Simulation summary

1. clean TiN(100), Mo(CO)6 adsorbed on a full inhibitor layer of bis(dimethylamino)dimethylsilane (bound by SiMe2(NMe2)2 → SiC4H12N* + C2H6N*; 1.1 per nm²), less one molecule per cell,, lateral cell area: 1.78 nm²: transition-state theory on optB88-vdW//r2SCAN+rVV10 (remark: not checked against measurements; its electronic state is in doubt; with estimated vibrations) activation energy of non-dissociative desorption at 250 °C (Arrhenius) 1.55 eV, log10 of the first-order rate constant for molecular desorption in s⁻¹ at 150 °C 0.4, log10 of the first-order rate constant for molecular desorption in s⁻¹ at 250 °C 3.9, log10 of the first-order rate constant for molecular desorption in s⁻¹ at 350 °C 6.3
2. bare Cu(111), reaction [C6H5FN]* + HfCl4 → Cl* + [C6H5FN]HfCl3 at a full inhibitor layer of FC6H4NH2 (bound by FC6H4NH2 → C6H5NF* + ½ H2; 5.4 per nm²), less one molecule per cell,, 1.48 nm² cell, gas at 10 Pa: transition-state theory on r2SCAN+rVV10 (remark: not checked against measurements; a lower path may exist; from a constrained structure, not a true saddle; the separated products may be too high; the top may be a constrained point on the way into the layer; with estimated vibrations) log10 of the site-normalised net rate (s⁻¹) at 150 °C, parallel reactions not considered -8.9, log10 of the site-normalised net rate (s⁻¹) at 250 °C, parallel reactions not considered -7.2, log10 of the site-normalised net rate (s⁻¹) at 350 °C, parallel reactions not considered -5.9
3. bare tungsten(110), reaction [C6H6N]* + HfCp2Me2 → Me* + [C6H6N]Hf(C5H5)2Me* (HfCp2Me2 = bis(cyclopentadienyl)dimethylhafnium) at a full inhibitor layer of aniline (bound by aniline → C6H6N* + ½ H2; 2.7 per nm²), lateral cell area: 1.48 nm²: optB88-vdW//r2SCAN+rVV10 (remark: not checked against measurements; from a constrained structure, not a true saddle; its electronic state is in doubt) ΔE‡ (from the adsorbed state) 0.34 eV
4. amorphous HfO$_{2}$ with 6.7 OH/nm², reaction C6H4N3* + H* → benzotriazole at a full inhibitor layer of benzotriazole (bound by benzotriazole + OH* → C6H4N3* + H2O; 4.2 per nm²), lateral cell area: 1.19 nm²: transition-state theory on ωB97M-V//r2SCAN+rVV10 (remark: r2SCAN+rVV10 missed its lab check on layers' densities and losses; one patch of a glass that a learned potential made) Arrhenius activation energy of the forward reaction at 250 °C 0.44 eV, log10 of the forward rate coefficient in s⁻¹ at 250 °C 8.2, log10 k$_{r}$ (reverse reaction, k$_{r}$ in s⁻¹) at 250 °C 10.4, Arrhenius activation energy for desorption of the gaseous product at 250 °C 1.05 eV, log10 of the desorption rate constant of the gaseous product in s⁻¹ at 250 °C 7.3
5. amorphous SiO$_{2}$ with 4.1 OH/nm², reaction Mo(MeCp)(CO)2(NO) → Mo(MeCp)(CO)(NO)* + CO (Mo(MeCp)(CO)2(NO) = dicarbonyl(methylcyclopentadienyl)(nitrosyl)molybdenum) at a full inhibitor layer of bis(dimethylamino)dimethylsilane (bound by SiMe2(NMe2)2 + H* → SiC4H12N* + C2H7N; 2.1 per nm²), 10 Pa gas pressure, 1.45 nm² cell: transition-state theory on r2SCAN+rVV10 (remark: not checked against measurements; an unconfirmed saddle; one patch of a glass that a learned potential made; the slab has a lower form; with estimated vibrations) log10 A (s⁻¹), reaction from the adsorbed state, 250 °C 12.0, log10[k(250 °C)/s⁻¹] for the adsorbed precursor state reacting -8.3
6. β-Si3N4(0001) with 6.0 OH and 6.0 NH per nm², carrying the product of O-H* + RuCpEt(CO)2 → O-Ru(C5H5)(CO)2* + C2H6, reaction Ru(C5H5)(CO)2* + H2 → RuH(CO)2* + CpH, 1.50 nm² cell, gas at 10 Pa: transition-state theory on HSE06-D3(BJ)//r2SCAN+rVV10 (remark: not checked against measurements; a lower path may exist; the slab has a lower form; with estimated vibrations) log10 of the site-normalised net rate (s⁻¹) at 150 °C, parallel reactions not considered -19.1, log10 of the site-normalised net rate (s⁻¹) at 250 °C, parallel reactions not considered -14.8, log10 of the site-normalised net rate (s⁻¹) at 350 °C, parallel reactions not considered -11.8, log10 of the site-normalised net rate (s⁻¹) at 450 °C, parallel reactions not considered -9.7
7. amorphous Ta$_{2}$O$_{5}$ with 4.7 OH/nm², MoCl5 adsorbed on a full inhibitor layer of trimethoxy(propyl)silane (bound by Si(nPr)(OMe)3 + H* → SiC5H13O2* + CH4O; 1.6 per nm²), 10 Pa gas pressure, 1.27 nm² cell: transition-state theory on r2SCAN+rVV10 (remark: not checked against measurements; one patch of a glass that a learned potential made; the slab has a lower form; with estimated vibrations) log10 of the equilibrium fractional coverage by the intact molecule at 400 °C, ignoring reactions -4.9
8. bare ruthenium(0001), tricarbonyl(trimethylenemethane)ruthenium adsorbed on a full inhibitor layer of butanoic acid (bound by nPrCOOH → C4H7O2* + ½ H2; 6.3 per nm²), less one molecule per cell,, 10 Pa gas pressure, 1.57 nm² cell: transition-state theory on r2SCAN+rVV10 (remark: not checked against measurements; with estimated vibrations) log10 of the equilibrium fractional coverage by the intact molecule at 250 °C, ignoring reactions -10.8